We ran RPBE on a nitrogen–vacancy defect pair (Nᵢ–V_{Rh}) in cubic Rh [Fm3̄m, no. 225] (remark: not checked against measurements) and found that its formation energy relative to the most stable N site is 0.88 eV. When interstitial N in CuAl [C2/m] (cell with β = 125°) is calculated with PBEsol (remark: not checked against measurements; a lower pair with a displaced host atom isn't counted), the defect formation energy relative to the lowest-energy N site at the Cu-rich limit where a native defect becomes spontaneous is 0.03 eV and the formation energy relative to the most stable N site, at the midpoint of the chemical potential range is 0.26 eV.